Simulation summary

When HfZr4Ti3Si8 [Pm] is calculated with LDA, the average DOS within approximately ±0.4 eV of the Fermi level is 0.370 states/eV per atom.